DFT results

Within r2SCAN ΔSCF on r2SCAN+rVV10 geometries, a surface O atom (bonded to 2 Si; 1.4 Å below the surface's top heavy atom; one of 4 alike) of NH₂-functionalized α-cristobalite SiO₂(101) (4.9 groups/nm²) (remark: its lab check passed, but had no case like this; one of several forms of this termination; the surface is metastable, as it has a lower form) is found to have an O 1s core ionization energy (vacuum-level reference, calibrated using one measured peak) of 536.55 eV, an O 1s relative binding energy (substrate line set to zero) of 0.20 eV, an initial-state term of ΔE_B(O 1s) relative to the substrate line of 0.09 eV and an O 1s core-level shift from the substrate line (final-state part only) of 0.11 eV.